DFT results

- parallel bilayer of GaSe-type AlSe on GaSe sliding from AbbA BccB to AbbA CaaC stacking, registry given bottom first, anions in caps, strained to a shared lattice constant a: r2SCAN+rVV10 (remark: not checked against measurements) sliding barrier (out of AbbA CaaC stacking) 12.84 meV per unit cell, sliding barrier per area (out of AbbA CaaC stacking) 1.057 meV/Å², sliding barrier (out of AbbA BccB stacking) 12.78 meV per unit cell